Calculated properties

EV93 predicts that Mg2InPN4 (Pmn21) (remark: doubtful) has a hole conductivity effective mass (directional harmonic mean) of 1.727 mₑ.
r²SCAN gives NaCl-type BaTe (at 0.5 GPa) a hole conductivity effective mass (directional harmonic mean) of 0.422 mₑ.
GGA-PBEsol predicts that Al5PAs4 (I-4m2) has a hole conductivity effective mass (directional harmonic mean) of 0.255 mₑ, a Voigt–Reuss–Hill shear modulus of 40.76 GPa, a Young's modulus (Voigt–Reuss–Hill average) of 103.5 GPa, an elastic modulus C11 of 137.8 GPa and an elastic modulus C12 of 31.21 GPa.
vdW-DF3-opt1 predicts that K2InH5 (P4/mmm) has a hole conductivity effective mass (directional harmonic mean) of 0.669 mₑ, a Voigt–Reuss–Hill shear modulus of 11.07 GPa, a Young's modulus (Voigt–Reuss–Hill average) of 27.72 GPa, an elastic modulus C11 of 36.02 GPa and an elastic modulus C12 of 1.09 GPa.
GGA-PBEsol gives Sc4Au4SnGe3 (P-43m) (remark: doubtful: the gap is so narrow that the bands may be inverted) a hole conductivity effective mass (directional harmonic mean) of 0.263 mₑ.
GGA-PBEsol predicts that Rb2TlPO4 (I-42m) (remark: doubtful) has a hole conductivity effective mass (directional harmonic mean) of 2.870 mₑ.
SOGGA gives KAlSeTe (I212121) a hole conductivity effective mass (directional harmonic mean) of 0.592 mₑ.
r²SCAN gives B4AsP3 (Cm) a hole conductivity effective mass (directional harmonic mean) of 0.327 mₑ, a highest Γ-point phonon frequency of the simulation cell of 790.8 1/cm and a mixing energy relative to BAs and BP in the P63mc structure of 12.89 meV atom⁻¹.